We ran r²SCAN+rVV10 on r²SCAN geometries on an extra Au atom in fluorosilicate glass (SiOF) with 7% F (charge +3, Fermi level at mid-gap, mean over cells' lowest sites) (remark: not checked against measurements; the glass is a bond-switching model; charge or spin leaves the guest in some cells; an electronic state is unsure) and found that its heat of solution relative to bulk Au is 12.07 eV and its solution energy relative to an isolated Au atom is 8.25 eV. We ran optB86b-vdW on r²SCAN geometries on Sn_C in hexagonal Ti3SiC2 in P63/mmc (remark: not checked against measurements) and found that its Sn impurity formation energy, referenced to bulk Sn and diamond is 7.11 eV. We ran RPBE on r²SCAN geometries on Ge_Ti in tetragonal TiTaN2 in I41/amd (an ordered alloy) (remark: not checked against measurements) and found that its heat of solution of germanium (references: bulk Ge and bulk Ti) is 5.19 eV. When a vanadium-for-Si substitution in orthorhombic TiSi2 in Fddd is calculated with RPBE on r²SCAN geometries (remark: not checked against measurements), the heat of solution of vanadium (references: bulk V and bulk Si) is 1.16 eV. When La_Nb in hexagonal NbN in P-6m2 is calculated with DFT-r2SCAN (remark: not checked against measurements), the heat of solution of lanthanum (references: bulk La and bulk Nb) is 4.10 eV. When K_Cu in tetragonal CuAl2 in I4/mcm is calculated with PBEsol on r²SCAN geometries (remark: not checked against measurements), the heat of solution of potassium (references: bulk K and bulk Cu) is 5.37 eV. We ran DFT-r2SCAN on an extra La atom in amorphous TaN (relaxed from the largest voids, mean over sites) (remark: not checked against measurements; a learned potential made the glass; an estimate, as the glass settled further at some sites) and found that its heat of solution relative to bulk La is -0.17 eV. When an added Sn atom in a-LaAlO3 (charge +2, Fermi level at mid-gap, mean over cells' lowest sites) is calculated with DD-PBE0 on r²SCAN geometries (remark: not checked against measurements; a learned potential made the glass), the solution energy relative to an isolated Sn atom is -2.57 eV. We ran HSE06 on r²SCAN geometries on an added Cr atom in a-SiCN:H (H content 39 at.%) (charge +3, Fermi level at mid-gap, mean over cells' lowest sites) (remark: not checked against measurements; the glass is a bond-switching model; the glass settled further in some cells) and found that its solution energy relative to an isolated Cr atom is 2.71 eV. When Au_Al in hexagonal Ta2AlC in P63/mmc is calculated with RPBE on r²SCAN geometries (remark: not checked against measurements), the heat of solution of gold (references: bulk Au and bulk Al) is 0.35 eV. When bromine trapped by the aluminum vacancy in cubic RhAl in Pm-3m (Br next to 8 Rh and 6 Al, including the vacancy's formation, Br taken from HBr with release of H2, removed Al referred to the pure element) is calculated with PBEsol on rescaled r²SCAN geometries (remark: not checked against measurements), the dissolution energy neglecting zero-point vibrations is 5.43 eV and the E_sol incl. r2SCAN ZPE is 5.43 eV. We ran RPBE on r²SCAN geometries on Pd_Nb in hexagonal NbSi2 in P6222 (rich limits set by the pure elements or spontaneous vacancies, ignoring other compounds) (remark: not checked against measurements) and found that its solution energy of Pd under Nb-rich conditions, relative to bulk Pd is 1.83 eV and its solution energy of Pd under Si-rich conditions, relative to bulk Pd is 0.25 eV. When chlorine trapped by the oxygen vacancy in tetragonal RuO2 in P42/mnm (Cl next to 3 Ru and 5 O, including the vacancy's formation, Cl taken from Cl2 gas, removed O referred to the pure element) is calculated with PBEsol on rescaled r²SCAN geometries (remark: not checked against measurements; run without spin, though r2SCAN would give the crystal moments), the dissolution energy neglecting zero-point vibrations is 2.74 eV and the E_sol incl. r2SCAN ZPE is 2.79 eV. When Be_N in cubic TiN in Fm-3m (rich limits set by the pure elements or spontaneous vacancies, ignoring other compounds) is calculated with RPBE on r²SCAN geometries (remark: not checked against measurements), the solution energy of Be under Ti-rich conditions, relative to bulk Be is 2.20 eV and the solution energy of Be under N-rich conditions, relative to bulk Be is 3.97 eV. We ran PBEsol on r²SCAN geometries on Os_Ni in cubic Ni3Si in Pm-3m (rich limits set by the pure elements or spontaneous vacancies, ignoring other compounds) (remark: not checked against measurements) and found that its solution energy of Os under Ni-rich conditions, relative to bulk Os is 1.41 eV and its solution energy of Os under Si-rich conditions, relative to bulk Os is 0.71 eV. When Sc_Al in cubic NiAl in Pm-3m is calculated with RPBE on r²SCAN geometries (remark: not checked against measurements), the heat of solution of scandium (references: bulk Sc and bulk Al) is 0.52 eV.